Computed values

AMSET (on r²SCAN's bands) run on Bi6MoO12 (space group R-3) finished: photodiode electron mobility μn = 21.4 cm²/Vs, photodiode hole mobility μh = 16.6 cm²/Vs
r²SCAN run on Lu2O2(O2) (space group Fmmm) finished: magnetic moment per atom = 0.0 μB/atom
r²SCAN, with independent particles run on Co2AlSi2 (space group P3m1) finished: imaginary part of the film's refractive index at 193 nm = 2.57, real part of the film's complex refractive index at 193 nm = 2.40, thickness for OD 3 at 193 nm = 40 nm
r²SCAN+U run on NaFePdO4 (space group P2/m) finished: atomic volume = 12 Å^3/atom